Simulation summary

When SrIrZnSn [R3m] is calculated with r2SCAN, the nearest-neighbour Ir–Zn distance is 2.58 Å, the nearest-neighbour Ir–Sn distance is 2.73 Å and the nearest-neighbour Sr–Ir distance is 3.28 Å. We ran r2SCAN on BaPdRhO₆ [P312] and found that its average volume per atom is 15.0 Å³/atom. We ran r2SCAN on Mg₂Rh₃Si [Cmmm] and found that its colour parameter L* is 77, its CIELAB a* (+ red, − green) is 0.00, its colour coordinate b* is 3 and its metric chroma C*ab is 3. We ran r2SCAN on Ni₂Rh₂Ir [R3̄m] and found that its average atomic basin volume of nickel from Bader analysis is 11.3 Å^3, its average atomic basin volume of rhodium from Bader analysis is 13.6 Å^3 and its average atomic basin volume of iridium from Bader analysis is 14.3 Å^3. When PuVO₅ [C2/c] is calculated with HSE06, the computed bandgap is 2.40 eV. We ran r2SCAN+rVV10 on CrHfTe4 [P2/m] (remark: metallic, and in good metals electrons carry most of the heat) and found that its Pugh's ratio B/G is 2.02, its vl is 2.74 km s⁻¹, its transverse sound velocity is 1.50 km s⁻¹, its mean sound velocity vm is 1.67 km s⁻¹, its ΘD is 163 K and its minimum lattice contribution to the thermal conductivity is 0.34 W/mK. When K₂WCl₆ [C2/m] is calculated with r2SCAN+U+rVV10, the modulus of the W atomic spin moment with SO coupling is 1.21 μ_B. When LaFe [R3̄m] is calculated with r2SCAN+rVV10, the unscreened free-carrier plasma energy ħω_p is 2.25 eV, the minimum principal-axis bare plasma energy ħω_p,min is 1.75 eV, the energy of the lowest plasmon mode is 9.93 eV, the LSPR quality factor −ε′/ε″ (λ = 633 nm) is 0.08, the fraction of incident sunlight absorbed by an opaque specimen is 40 % and the visible transmittance T_vis at a film thickness of 10 nm is 20 %.